FeV (Pm-3m) (-3% biaxial strain in the (001) plane) was studied in LDA (remark: doubtful), where its strain energy equals 4.976 meV atom⁻¹ and its ⟨σ_∥⟩ (tension positive) equals 0.400 GPa. Within r2SCAN+rVV10, Pb3S2Se (C2/c, No. 15) (biaxial ε_∥ = -0.8%, (001) plane) is found to have a strain energy of 0.870 meV atom⁻¹ and a ⟨σ_∥⟩ (tension positive) of -0.649 GPa. Within r²SCAN, AlGe2Sb (I-42d) (-0.8% biaxial strain in the (001) plane) is found to have a strain energy of 1.110 meV atom⁻¹ and a ⟨σ_∥⟩ (tension positive) of -0.850 GPa. Within MS0, Sc2InN3 (Immm, No. 71) (+1% axial strain in the [100] direction) is found to have a strain energy of 1.092 meV atom⁻¹ and a uniaxial stress (tension positive) of 3.555 GPa.